We ran RPBE//rev-vdW-DF2 on PtF6 adsorbed on Si-terminated PtSi(011) (axes b < a < c) precovered with 5.1 F per nm² (periodic surface cell of 1.58 square nanometres) (remark: the same calculation in rev-vdW-DF2 missed its lab check on clean surfaces; the surface itself rearranges; an adsorbed state may be short-lived; it may split as it lands) and found that its adsorption energy relative to that on the clean surface (positive = destabilized) is 2.87 eV. When the band of the antisymmetric N-C stretch of CH3 bonded to N (2 modes per cell) at the reacting site after the step N-H* + Hf(NMe2)4 → N-Hf(NMe2)3* + HNMe2 on β-Si3N4(0001) surface terminated with 6.0 NH2 and 6.0 NH per nm² (slab model with a cell area of 1.5 nm²) is calculated with r2SCAN+rVV10 (remark: the product may have lower forms), the average bond length for the stretching mode is 1.447 Å and the Cartesian harmonic force constant k coupling the two atoms along their bond is 20.2 eV/Å². We ran DFT-PBEsol on HfO2 in the tetragonal P42/nmc phase with 6.25% barium and 12.5% tantalum substitution on the cation sublattice (fully relaxed Hf26Ta4Ba2O64 supercell, one special quasi-random structure) (remark: the same calculation in r2SCAN+rVV10 missed its lab check; the tetragonal cell is distorted, and is tetragonal only on average) and found that its tr(ε^S)/3 (static, relative) is 33.6, its smallest principal static relative permittivity, strain-clamped is 26.5, its middle principal static relative permittivity at fixed strain is 36.0 and its ε_max^S (static, largest principal value) is 38.4. We ran r2SCAN ΔSCF on a Ga atom (neighbours O at 1.82, 1.93, 2.00 and 2.15 Å; H at 1.62 Å; nearest metal In at 2.92 Å; 1.62 Å from the defect) at an O vacancy holding one H (charge +1; as H on metal; the missing O was bonded to 2 In, 1 Ga and 1 Zn; nearest metals Ga at 1.8 Å, Zn at 2.1 Å, In at 2.2 Å, In at 2.5 Å and In at 3.4 Å) in amorphous In-Ga-Zn oxide (In:Ga:Zn = 3:2:1) (remark: not checked against measurements; a learned potential made the glass; without the cell's charged background, about 0.2 eV higher per unit of positive charge) and found that its Ga 2p chemical shift in binding energy, referenced to the average of all Ga sites in the defect-free film is 0.07 eV. When the band of the symmetric C-H stretch of CH2 bonded to Al and C (one mode per cell) at the reacting site after the step O-H* + AlEt3 → O-AlEt2* + C2H6 on hydroxylated monoclinic HfO2(-111), with 2.3 terminal OH and 2.3 bridging OH per nm² (1.3 nm² cell) is calculated with rev-vdW-DF2 (remark: such values missed their lab check in r2SCAN+rVV10; the product may have lower forms), the harmonic vibrational wavenumber ν̃ is 2904 cm⁻¹. We ran ωB97M-V/C-PCM//B3LYP-D4 on the wet-etch step in which H3PO4(aq) cleaves the Ga-O bond of Ga(OH)2(H2O)-OZn(OH)(H2O)2 (a cluster standing in for IGZO, ITO or another oxide of In, Ga, Zn or Sn) (3 extra explicit H2O, [etchant] = 1 M, direct route, no adduct) (remark: this method missed its lab check; another path, with a much lower barrier, may be taken instead; the metal has fewer neighbors than in many solids, so may react far more easily than its film; the metal may hold too few waters; ωB97M-V's barriers on metals are below measured ones; forms with a further bridge, which can be much lower, were left out) and found that its Gibbs energy of activation at 25 °C taken as the largest increase from the reactants or any preceding minimum is 46.9 kJ/mol and its log10 of the per-bond transition state theory rate in s⁻¹ at 25 °C in 1 M etchant is 4.6. We ran r2SCAN with semicore states on an O atom (bonded to 1 In, 1 Ga and 1 Zn at 1.85 to 2.21 Å) in In-Ga-Zn oxide (amorphous, 1:2:1 metal atomic ratio) (pristine, quenched model 7) (remark: such values missed their lab check; a learned potential made the glass) and found that its NQCC C_Q for ¹⁷O is 5.18 MHz. When gaseous SiMe4 (name: tetramethylsilane) is calculated with binary-encounter-Bethe (BEB) theory on G0W0 levels//ωB97X-D3(BJ) (remark: not checked against measurements), the total ionisation cross section σ_ion for 12 eV electrons is 0.403 Å², the total ionisation cross section σ_ion for 15 eV electrons is 1.95 Å², the total ionisation cross section σ_ion for 20 eV electrons is 6.04 Å², the total ionisation cross section σ_ion for 30 eV electrons is 11.6 Å², the total ionisation cross section σ_ion for 50 eV electrons is 15.8 Å² and the total ionisation cross section σ_ion for 70 eV electrons is 16.5 Å². We ran DFT-HSE06 on Nb on Al's site in Ga3AlP4 [P-43m] (an ordered alloy) and found that its emission linewidth at 300 K for electron capture by the +1 charge state is 0.21 eV. We ran r2SCAN-D4//ωB97X-D3(BJ) on the gas-phase ligand exchange Ir(EtCp)(cod) + AlH3 → IrH(cod) + AlH2(EtCp) (cod: 1,5-cyclooctadiene) (remark: not checked against measurements; one step's saddle wasn't found in DFT) and found that its enthalpy of the singlet transition state for step 1 of 2 relative to the separated reactants at 298 K is 16.1 kJ/mol. We ran r2SCAN-D4//ωB97X-D3(BJ) on the formation of Ga(CH3CH)(C2H5)2 and HBr from Ga(C2H5)3 and a free Br atom via gas-phase abstraction (remark: the same calculation in ωB97M-V missed its lab check on activation energies; the saddle lies below the separated products; a lower saddle may exist) and found that its enthalpy of the doublet transition state relative to the separated reactants at 298 K is -8.2 kJ/mol. We ran DFT-PBEsol on a random distribution of interstitial oxygen in vanadium disilicide [#180] (5.8 for every 100 sites of the host lattice, starting from ferromagnetic order) (remark: the interstitials may not be on their most stable site; not fully relaxed) and found that its density ρ is 4.65 g/cm3 and its ΔV/V0 vs. the defect-free crystal with equal site count (uncertainty ≥ 0.5 percentage points) is 4.6 %. We ran rev-vdW-DF2 on the band of the symmetric Mo-O stretch of O bonded to Ga and Mo (mixed with the Ga-O stretch of O bonded to Ga and Mo; one mode per cell) at the reacting site after the step O-H* + O-MoO2Cl* → (O)2MoO2* + HCl (earlier: MoO2Cl2 binds at O-H and loses Cl as HCl) on amorphous InGaZnO4 surface model (OH coverage = 6.9 nm⁻²) (slab model with a cell area of 1.2 nm²) (remark: such values missed their lab check in r2SCAN+rVV10; one small patch, and a learned potential made the glass; the product may have lower forms) and found that its harmonic vibrational wavenumber ν̃ is 798 cm⁻¹. We ran optB86b-vdW on a bilayer of HfSSe (Se-Hf-S from the bottom) on SnS2 in AbC BaC stacking (sites lettered from the bottom, anions in capitals, strained to a common lattice) (remark: not checked against measurements) and found that its potential step ΔV (upper minus lower vacuum) is -8.7 mV, its interlayer shear mode of rigid layers is 17.0 cm⁻¹ and its layer-breathing phonon frequency with the layers treated as rigid is 31.3 cm⁻¹. When a single Ag atom adsorbed on the Ir(111) surface at a biaxial tensile strain of 1.5% is calculated with r2SCAN+rVV10 (remark: the program warned about an electronic state), the shortest adatom–Ir bond length at the saddle point of the hop with the lowest activation energy is 2.65 Å, the saddle-point height over the outermost atom of the clean surface, lowest-energy hopping path is 2.23 Å, the atoms-in-molecules (AIM) charge at the saddle point of the minimum-barrier hop is 0.25 e and the adatom spin moment magnitude (Hirshfeld) at the lowest-barrier hopping saddle point is 0.00 Bohr magnetons. When Co_Hf in hafnon (hafnium(IV) silicate) (total magnetization (μB): 4 for q = -1, 3 for q = -2) is calculated with DD-r2SCAN, the (-2/-1) double acceptor level above the valence band is 3.08 eV and the (-2/-1) double acceptor level below the conduction band is 5.51 eV. We ran HSE06 ΔSCF on r2SCAN+rVV10 geometries on a C atom (bonded to 2 H and 2 C; one of 2 alike) of intact adsorbed BuPO3H2 on monoclinic ZrO2(-111) hydroxylated to 4.5 bridged OH groups/nm² (surface concentration Γ = 0.75 nm⁻²) (remark: not checked against measurements; at best metastable, as a reacted form is lower) and found that its core-level C 1s binding-energy shift (relative to C bonded to 2 H and 2 C in gaseous BuPO3H2, a mean over 2 such atoms) is -0.61 eV. We ran HISS on phosphorus substituting for silicon with added hydrogen close to the interface between Si3N4 and Si(001) (located in Si, interface 1 at a distance of 9.3 Å) (remark: one site in one model; the passivant doesn't stay bonded at the defect; the same calculation in HSE06 missed its lab check) and found that its Fermi energy relative to the Si VBM at which charge states +2 and +1 are equally stable is 0.44 eV. We ran r2SCAN+rVV10 on orthorhombic antipolar Hf0.25Zr0.75O2 (space group No. 61, Pbca) containing lanthanum on 12.5% of its cation sites and charge-balancing oxygen vacancies on 3.12% of its O sites (fully relaxed Zr21Hf7La4O62 supercell, one special quasi-random structure) (remark: not checked against measurements) and found that its short lattice constant of the pseudocubic cell is 5.086 Å, its intermediate pseudocubic lattice constant is 5.169 Å and its longest pseudocubic axis is 5.300 Å. When the reaction Zr(cyclo[CCHCHCHCH])CpCl2* → ZrCpCl2* + cyclo[CCHCHCHCH]* on Si-terminated ZrSi2(021) (axes c < a < b) is calculated with optB88-vdW//rev-vdW-DF2 (remark: this method puts whole depositions too far uphill), the reaction energy for separately adsorbed reactants and products is -0.46 eV. When interstitial B at the Σ9 (221)[1-10] symmetric tilt grain boundary in fluorite CoSi2 (one solute atom per 1.27 nm²) is calculated with DFT-r2SCAN (remark: not checked against measurements; it's nearly two separate defects in one place), the segregation energy from its most stable form, which pushes one Co off its site into an interstice, in bulk CoSi2 (negative if bound) (most stable site) is -0.01 eV. We ran DFT-PBEsol on a single F adatom on Zr(0001) (remark: the same calculation in r2SCAN+rVV10 missed its lab check on barriers) and found that its activation energy for adatom hopping along the easiest direction is 0.301 eV. When the aqueous cleavage of the Si-N bond of Si(OPO(OH)2)(OH)2-NHSiH3 (a cluster model of nitride in phosphoric acid) by H3PO4 with H3O⁺ (1 M pre-complexed etchant, +3 explicit H2O, associative route) is calculated with ωB97M-V/C-PCM//B3LYP-D4 (remark: this method missed its lab check), the complexation free energy at 25 °C (reactant complex minus separated reactants) is 2.4 kJ/mol, the first transition-state free energy with respect to infinitely separated reactants (silicon–oxygen bond formation and hydrogen transfer, 25 °C) is 16.7 kJ/mol, the Gibbs energy of the addition intermediate at 25 °C measured from the isolated reactants is -6.9 kJ/mol, the free energy of the second transition state (Si–N bond breaking) relative to the isolated reactants at 25 °C is 31.4 kJ/mol and the relative Gibbs energy of the post-reaction complex (25 °C, separated reactants as zero) is -66.4 kJ/mol. We ran DFT-HSE06 on the Ga_Mg–v_Mg complex in magnesium monoxide [#225] (+1 charge state, total spin 1, close to C2v) and found that its integrated spin density summed over all Ga sites is 0.00 electrons, its integrated spin density summed over all Mg sites is -0.03 electrons and its integrated spin density summed over all O sites is 2.03 electrons. When the etch step (*C)SiF3 + HF(g) + H2O(g) → *CH + H2O(g) + SiF4(g) (HF breaking the last Si-C back bond, with H2O as the proton's relay; once the site has reacted with 2 HF) on 4H-SiC(0001), with one H on each top Si atom (0.98 nm² cell) is calculated with rev-vdW-DF2//r2SCAN+rVV10 (remark: r2SCAN+rVV10 missed its lab check on barriers; a barrierless path may exist; a higher saddle may lie on the way; a lower path may exist; on the hexagonally stacked one of this polytype's two terraces; the saddle covers only a later part of the step), the forward barrier from the adsorbed state is 1.28 eV and the ΔE‡ measured from the separated reactants is 0.59 eV. We ran HSE06 ΔSCF on r2SCAN geometries on an O atom (neighbours Ga at 1.78 Å (which has 4 O), Zn at 1.96 Å (3 O), In at 2.12 Å (5 O); 2.52 Å from the defect) at an O vacancy with one H 2.4 Å away (charge -1; as H on metal; the missing O was bonded to 2 In, 1 Ga and 1 Zn; the metals nearest to the vacant site are In at 1.7 Å, Ga at 1.9 Å, Zn at 2.3 Å, In at 2.6 Å and Zn at 3.4 Å) in In-Ga-Zn oxide (amorphous, 1:3:6 metal atomic ratio) (remark: not checked against measurements; a learned potential made the glass; it may ionize in a larger cell; metals trap two of the electrons, and in HSE06 such forms are almost never as stable as charge +1; without the cell's charged background, about 0.2 eV higher per unit of positive charge) and found that its O 1s chemical shift in binding energy, referenced to the average of all O sites in the defect-free film is -0.28 eV. We ran DFT-PBEsol on the band of the torsion of OH bonded to Si (mixed with the bend of OH bonded to Ta; the higher in wavenumber of 2 such; one mode per cell) at the reacting site before the step Ta-O-H* + HfCl4 → Ta-O-HfCl3* + HCl (earlier: TaCl5 binds at O-H and loses Cl as HCl, then H2O replaces the grafted group's Cl with OH, releasing HCl (four times)) on (101) surface of α-cristobalite SiO2 with 4.9 Q³ silanols/nm² (slab model with a cell area of 1.6 nm²) (remark: not checked against measurements; rough, from few k-points) and found that its infrared intensity per cell, sum of the two in-plane polarizations is 88 km/mol. When the gas-phase dissociative ionization e⁻ + PdCp(NH2) → PdCp + NH2⁺ + 2 e⁻ is calculated with CCSD(T)//ωB97X-D3(BJ) (remark: not checked against measurements; some of this molecule's thresholds have a large triples correction; a structure keeps a stray imaginary mode), the 0 K thermochemical threshold energy is 13.62 eV. We ran DLPNO-CCSD(T)/CBS//B3LYP-D4 plus ωB97M-V/SMD solvation on the cleavage by aqueous HCl of the Hf–N bond in a HfF3-NH2 cluster modeling the oxidized surface of hafnium nitride (with 3 extra waters treated explicitly, 1 mol L⁻¹ preassembled etchant, metal first coordinates the incoming group) (remark: this method missed its lab check; includes the metal's uptake of water; the metal may hold too few waters) and found that its complexation free energy at 25 °C (reactant complex minus separated reactants) is -183.0 kJ/mol, its first transition-state free energy referenced to the reactants at infinite separation (hafnium–chlorine bond formation, 25 °C) is -150.2 kJ/mol, its Gibbs energy with respect to the infinitely separated reactants of the intermediate with the bond intact and a new group other than water coordinated to the metal at 25 °C is -185.5 kJ/mol, its ΔG‡ of the second TS (Hf–N scission with H transfer, 25 °C) measured from the separated reactants is -140.5 kJ/mol and its relative Gibbs energy of the post-reaction complex (25 °C, separated reactants as zero) is -196.9 kJ/mol. We ran HISS on interstitial H in amorphous In-Si-Zn oxide (In:Si:Zn = 3:1:2) (145-atom sample no. 6, Fermi level at the conduction band minimum, against ½H2) (remark: a learned potential made the glass; not checked against measurements) and found that its E_form (q = +1, most stable site) is -0.64 eV and its formation energy at the most stable site in charge state -1 (hydride only at charge -1) is 0.00 eV. When H2O on Ru(10-15) with 2.2 TMM nm⁻² preadsorbed (1.35 nm² cell, tmm: trimethylenemethane) is calculated with RPBE//rev-vdW-DF2 (remark: the same calculation in rev-vdW-DF2 missed its lab check on clean surfaces; the layer rearranges into a lower form than its reference; the search may have missed a lower arrangement of the layer), the adsorbate binding energy (negative = attractive) is -0.12 eV and the adsorption energy relative to that on the clean surface (positive = destabilized) is 0.28 eV. We ran HISS on N_O + H near the a-Al2O3/bixbyite-In2O3(001) interface (site in bixbyite In2O3, depth 7.2 Å, origin at interface 1) (remark: one site in one model; the passivant doesn't stay bonded at the defect; includes a wider rearrangement of the stack; an unsure charge correction; its depth differs with its charge; the same calculation in HSE06 missed its lab check) and found that its E(+5/0) − EV in bixbyite In2O3 is 1.88 eV.